First-principles data

At the PBE level, ordered NiTe0.5Se0.5 [P-6m2, hexagonal] (at the lattice parameters of Cu2TeSe) shows a mean distance to the nearest neighbour of 2.668 Å and a mean distance from the Ni site to its 8 nearest neighbours of 2.694 Å.
At the PBE level, ordered Sn0.25Si0.25Ge0.5 [P-4m2, tetragonal] (+1.5% (100) biaxial strain, out-of-plane dimension fixed) shows a mean distance to the nearest neighbour of 2.537 Å, a shortest distance from Ge to its first shell of neighbours of 2.490 Å and a longest distance from Ge to its first shell of neighbours of 2.671 Å.
According to PBEsol, Sn2Sb2Se5 [Cm] (+2.4% biaxial strain in the (001) plane, other dimensions held) has a mean distance to the nearest neighbour of 2.756 Å, a shortest distance from Se to its first shell of neighbours of 2.709 Å and a longest distance from Se to its first shell of neighbours of 3.256 Å.
According to PBE, ordered GaP0.4As0.6 [I-4m2, tetragonal] ([100] axis strained by +1%, remaining dimensions unchanged) has a mean distance to the nearest neighbour of 2.445 Å, a shortest distance from Ga to its first shell of neighbours of 2.413 Å and a longest distance from Ga to its first shell of neighbours of 2.484 Å.